First-principles data

## TiSn2Te6 (space group R-3), R-3 order with 33% unlike pairs
DFT (LDA) results
remark: doubtful: it includes the strain energy of another functional's geometry
energy measured from that of the R-3 ordering with an unlike-pair fraction of 67%: -0.608 meV per atom

## Sc₂InGaO₆ (space group R3), R3 ordering, 67% unlike pairs
DFT-r2SCAN results
energy measured from that of the R-3 ordering with an unlike-pair fraction of 67%: -3.478 meV per atom

## BaAl₂TiO₆ (space group R-3), R-3 ordering, 33% unlike pairs
DFT-r2SCAN results
energy measured from that of the R-3 ordering with an unlike-pair fraction of 67%: 64.25 meV per atom